Calculated properties

With PET-OMat-S (machine-learned potential), we obtain for GaAl₂N₂P (space group I4̄m2) a lowest optical phonon frequency at Γ (imaginary shown as negative) of 159.9 cm-1. Calculations on In₆P₃AsSb₂ (space group P3m1) (-1.5% [11̄00] uniaxial strain, lateral dimensions fixed) with PBEsol yield a lowest optical phonon frequency at Γ (imaginary shown as negative) of 23.93 cm-1. With PBEsol, we obtain for In₃GaN₄ (space group P4̄m2) a lowest optical phonon frequency at Γ (imaginary shown as negative) of 91.09 cm-1, an average lattice thermal conductivity at 300 K of 64.59 W/(m K), a phonon thermal conductivity κ_ph in the plane normal to c at 300 K of 69.56 W/(m K), a lattice thermal conductivity parallel to c (300 K) of 54.67 W/(m K) and a lattice thermal conductivity (κ_xx + κ_yy + κ_zz)/3 at 300 K with one isotope per element of 66.12 W/(m K). With r2SCAN+D3(BJ), we obtain for ScInS₃ (space group P2₁/m) (under uniaxial strain of -0.75% in the [010] direction) a lowest optical phonon frequency at Γ (imaginary shown as negative) of 28.06 cm-1.